Calculated properties

Q: What does harmonic transition-state theory on RPBE//rev-vdW-DF2 give for the reaction N2H4* → 2 NH2* on Ru(0001) precovered with 1.3 (EtCp) per nm² (surface cell area 1.59 nm²) (remark: any barrier to entering the layer is left out)?
A: The log10 of the probability of reaction per impinging gas molecule at 300 °C, provided the layer does not block it is -3.4.

Q: What does harmonic transition-state theory on rev-vdW-DF2 give for N<sub>2</sub>H<sub>4</sub>* → 2 NH<sub>2</sub>* on NH-precovered Ir(111) (7.8 NH/nm²) (surface cell area 1.03 nm²) (remark: this method missed its lab check on clean surfaces' barriers; the barrier may be too high, as the path starts above the reactants' lowest state; the layer rearranges into a higher form than its reference, and a lower one may exist; any barrier to entering the layer is left out)?
A: The log10 of the probability of reaction per impinging gas molecule at 300 °C, provided the layer does not block it is -2.6.

Task: estimate the harmonic transition-state theory on RPBE//rev-vdW-DF2 result for the reaction Cu(hfac)2* → Cu(CF3C(O)CC(CF3)O)(hfac)* + H* on Al-terminated θ-CuAl2(001) precovered with 3.8 CH3 per nm² (1.83 nm² cell, hfac: hexafluoroacetylacetonate) (remark: the surface itself rearranges; the search may have missed a lower arrangement of the layer; may be too fast, as any rise to the separated fragments isn't counted).
Answer: log10 of the probability of reaction per impinging gas molecule at 300 °C, provided the layer does not block it -17.4

Q: What does harmonic transition-state theory on r2SCAN+rVV10//rev-vdW-DF2 give for the reaction Ni(CO)4* → Ni(CO)3* + CO* on Al/Ni-terminated NiAl(110) precovered with 6.4 CO per nm² (surface cell area 0.94 nm²) (remark: the same calculation in rev-vdW-DF2 missed its lab check on clean surfaces' barriers; any barrier to entering the layer is left out; may be too fast, as any rise to the separated fragments isn't counted)?
A: The log10 of the probability of reaction per impinging gas molecule at 300 °C, provided the layer does not block it is -3.6.

Q: What does harmonic transition-state theory on r2SCAN+rVV10//rev-vdW-DF2 give for HCOOH(a) → HCOO(a) + H(a) on the Mo(110) surface with a preadsorbed fluorine density of 7.1 atoms/nm² (surface cell area 1.12 nm²) (remark: the same calculation in rev-vdW-DF2 missed its lab check on clean surfaces' barriers; the layer rearranges into a higher form than its reference, and a lower one may exist; any barrier to entering the layer is left out; further bonds break past the saddle)?
A: The log10 of the probability of reaction per impinging gas molecule at 300 °C, provided the layer does not block it is 0.0.

Q: What does harmonic transition-state theory on r2SCAN+rVV10//rev-vdW-DF2 give for the reaction AlH3(N(CH3)3)* → AlH2(N(CH3)3)* + H* on Al/Sc-terminated Al3Sc(111) precovered with 6.9 Cl per nm² (surface cell area 1.16 nm²) (remark: the same calculation in rev-vdW-DF2 missed its lab check on clean surfaces' barriers; may be too fast, as any rise to the separated fragments isn't counted)?
A: The log10 of the probability of reaction per impinging gas molecule at 300 °C, provided the layer does not block it is 0.0.

Task: estimate the harmonic transition-state theory on r2SCAN+rVV10//rev-vdW-DF2 result for H<sub>2</sub>O* → OH* + H* on O-precovered, Si-terminated tetragonal MoSi<sub>2</sub>(112) (12.1 O/nm²) (surface cell area 1.24 nm²) (remark: the same calculation in rev-vdW-DF2 missed its lab check on clean surfaces' barriers; the layer has a lower arrangement that the search missed; the surface itself rearranges; may include a further rebuilding of the surface; any barrier to entering the layer is left out).
Answer: log10 of the probability of reaction per impinging gas molecule at 300 °C, provided the layer does not block it 0.0

Task: estimate the harmonic transition-state theory on RPBE//rev-vdW-DF2 result for I elimination from adsorbed cyclo[CH(SiI<sub>3</sub>)CHCHCHCH] to adsorbed cyclo[CH(SiI<sub>2</sub>)CHCHCHCH] plus adsorbed I on the Si-terminated TaSi<sub>2</sub>(10-12) surface.
Answer: log10 of the reactive uptake coefficient per gas-surface collision at T = 300 °C -19.9

Q: What does harmonic transition-state theory on r2SCAN+rVV10//rev-vdW-DF2 give for N<sub>2</sub>H<sub>4</sub>* → 2 NH<sub>2</sub>* on CH<sub>2</sub>CHCH<sub>2</sub>-precovered Rh(111) (2.0 CH<sub>2</sub>CHCH<sub>2</sub>/nm²) (surface cell area 1.01 nm²) (remark: the same calculation in rev-vdW-DF2 missed its lab check on clean surfaces' barriers; any barrier to entering the layer is left out; the slab's lower magnetic state isn't used)?
A: The log10 of the probability of reaction per impinging gas molecule at 300 °C, provided the layer does not block it is 0.0.

Q: What does harmonic transition-state theory on rev-vdW-DF2 give for the reaction H2O* → OH* + H* on Si-terminated CoSi2(111) precovered with 5.4 SiCl per nm² (surface cell area 1.12 nm²) (remark: this method missed its lab check on clean surfaces' barriers; any barrier to entering the layer is left out)?
A: The log10 of the probability of reaction per impinging gas molecule at 300 °C, provided the layer does not block it is -1.4.

Q: What does harmonic transition-state theory on r2SCAN+rVV10//rev-vdW-DF2 give for AlFI<sub>2</sub>* → AlFI* + I* on Al/Co-terminated CoAl(110) (remark: the same calculation in rev-vdW-DF2 missed its lab check on barriers; the slab's lower magnetic state isn't used)?
A: The log10 of the reactive uptake coefficient per gas-surface collision at T = 300 °C is 0.0.

Q: What does harmonic transition-state theory on r2SCAN+rVV10//rev-vdW-DF2 give for AlH<sub>2</sub>I* → AlHI* + H* on Al/Ir-terminated IrAl(110) (remark: the same calculation in rev-vdW-DF2 missed its lab check on barriers)?
A: The log10 of the reactive uptake coefficient per gas-surface collision at T = 300 °C is 0.0.